Simulation summary

DFT-PBEsol predicts that a 2D form of ordered In0.75Ga0.25Se0.75S0.25 has a CBM depth below vacuum of 4.38 eV.
WC gives ZrCoSb (space group No. 216) (fixed ZrCoBi cell) a maximum local spin moment of 0.000 Bohr magnetons.